crystal & symmetry & method & result \\
\hline
Sc$_{3}$Au$_{4}$ & #139 & r2SCAN & worst-axis resistivity scaling figure of merit ρ$_{0}$ × λ 31.8 ×10⁻¹⁶ Ω m² \\
AgCa2SrN & P4/mmm, No. 123 & r2SCAN+rVV10 & worst-axis resistivity scaling figure of merit ρ$_{0}$ × λ 21.5 ×10⁻¹⁶ Ω m² \\
Au$_{7}$InAl$_{2}$ & #139 & r2SCAN & worst-axis resistivity scaling figure of merit ρ$_{0}$ × λ 24.8 ×10⁻¹⁶ Ω m² \\
Lu$_{2}$FeB$_{6}$ & #55 & r2SCAN & worst-axis resistivity scaling figure of merit ρ$_{0}$ × λ 64.5 ×10⁻¹⁶ Ω m² \\
Zr$_{2}$Ru$_{12}$Si$_{7}$ & #174 & r2SCAN & worst-axis resistivity scaling figure of merit ρ$_{0}$ × λ 67.7 ×10⁻¹⁶ Ω m² \\
Fe$_{2}$PdPt & #65 & r2SCAN & worst-axis resistivity scaling figure of merit ρ$_{0}$ × λ 10.8 ×10⁻¹⁶ Ω m²; current spin polarisation P 41 % \\
Nb$_{4}$As$_{3}$ & #63 & r2SCAN & worst-axis resistivity scaling figure of merit ρ$_{0}$ × λ 26.3 ×10⁻¹⁶ Ω m² \\
ZrAuZn$_{2}$ & #63 & r2SCAN & worst-axis resistivity scaling figure of merit ρ$_{0}$ × λ 20.2 ×10⁻¹⁶ Ω m² \\
Mg3PtAl3Sn2 & P-62m & r2SCAN & worst-axis resistivity scaling figure of merit ρ$_{0}$ × λ 43.0 ×10⁻¹⁶ Ω m² \\
ScPd$_{2}$In$_{3}$ & #26 & r2SCAN & worst-axis resistivity scaling figure of merit ρ$_{0}$ × λ 51.7 ×10⁻¹⁶ Ω m² \\
tetragonal Mn$_{2}$NiGa & - & r2SCAN & worst-axis resistivity scaling figure of merit ρ$_{0}$ × λ 16.9 ×10⁻¹⁶ Ω m²; current spin polarisation P 26 % \\
La$_{2}$RuAgC & #123 & r2SCAN & worst-axis resistivity scaling figure of merit ρ$_{0}$ × λ 20.2 ×10⁻¹⁶ Ω m² \\
Th$_{2}$Al & #140 & r2SCAN & worst-axis resistivity scaling figure of merit ρ$_{0}$ × λ 17.8 ×10⁻¹⁶ Ω m² \\
CoTiSe4 & P2/m & r2SCAN+rVV10 & worst-axis resistivity scaling figure of merit ρ$_{0}$ × λ 117 ×10⁻¹⁶ Ω m² \\
MgCu$_{2}$ & #194 & r2SCAN & worst-axis resistivity scaling figure of merit ρ$_{0}$ × λ 10.2 ×10⁻¹⁶ Ω m² \\
ScZr3Zn8 & P3m1 & r2SCAN & worst-axis resistivity scaling figure of merit ρ$_{0}$ × λ 19.1 ×10⁻¹⁶ Ω m²; current spin polarisation P -33 % \\
Ca$_{2}$RhAu$_{3}$Ga$_{4}$ & #115 & r2SCAN & worst-axis resistivity scaling figure of merit ρ$_{0}$ × λ 38.0 ×10⁻¹⁶ Ω m² \\
Ti$_{5}$Ir$_{4}$Pd & #123 & r2SCAN & worst-axis resistivity scaling figure of merit ρ$_{0}$ × λ 22.6 ×10⁻¹⁶ Ω m² \\
YIn$_{2}$SnSe$_{4}$ & #10 & r2SCAN+rVV10 & worst-axis resistivity scaling figure of merit ρ$_{0}$ × λ 109 ×10⁻¹⁶ Ω m² \\
Y$_{2}$Ru$_{2}$Si$_{2}$C & #12 & r2SCAN & worst-axis resistivity scaling figure of merit ρ$_{0}$ × λ 30.8 ×10⁻¹⁶ Ω m² \\
LaFe$_{6}$Ga$_{6}$ & #71 & r2SCAN & worst-axis resistivity scaling figure of merit ρ$_{0}$ × λ 19.7 ×10⁻¹⁶ Ω m²; current spin polarisation P 45 % \\
Sr$_{2}$InSn & #123 & r2SCAN & worst-axis resistivity scaling figure of merit ρ$_{0}$ × λ 19.9 ×10⁻¹⁶ Ω m² \\
Y$_{3}$CuAu$_{2}$ & #164 & r2SCAN & worst-axis resistivity scaling figure of merit ρ$_{0}$ × λ 16.4 ×10⁻¹⁶ Ω m² \\
Nb$_{4}$WSi$_{3}$ & #140 & r2SCAN & worst-axis resistivity scaling figure of merit ρ$_{0}$ × λ 21.0 ×10⁻¹⁶ Ω m² \\
La$_{3}$Rh$_{2}$Si$_{3}$ & #63 & r2SCAN & worst-axis resistivity scaling figure of merit ρ$_{0}$ × λ 47.4 ×10⁻¹⁶ Ω m² \\
Pd4Pt5Zn & P4/mmm & r2SCAN & worst-axis resistivity scaling figure of merit ρ$_{0}$ × λ 13.1 ×10⁻¹⁶ Ω m² \\
Mg$_{2}$MoRh$_{5}$B$_{2}$ & #127 & r2SCAN & worst-axis resistivity scaling figure of merit ρ$_{0}$ × λ 30.8 ×10⁻¹⁶ Ω m² \\
TiPt$_{9}$Ga$_{2}$ & #123 & r2SCAN & worst-axis resistivity scaling figure of merit ρ$_{0}$ × λ 15.2 ×10⁻¹⁶ Ω m² \\
SrRhGe$_{2}$Si & #107 & r2SCAN & worst-axis resistivity scaling figure of merit ρ$_{0}$ × λ 20.1 ×10⁻¹⁶ Ω m² \\
Zr$_{3}$Ni$_{2}$PdAl$_{3}$ & #189 & r2SCAN & worst-axis resistivity scaling figure of merit ρ$_{0}$ × λ 106 ×10⁻¹⁶ Ω m² \\
Y$_{13}$Ag$_{2}$ & #2 & r2SCAN & worst-axis resistivity scaling figure of merit ρ$_{0}$ × λ 48.9 ×10⁻¹⁶ Ω m²; current spin polarisation P -10 % \\
BaPd$_{4}$Zn$_{8}$ & #139 & r2SCAN & worst-axis resistivity scaling figure of merit ρ$_{0}$ × λ 25.5 ×10⁻¹⁶ Ω m² \\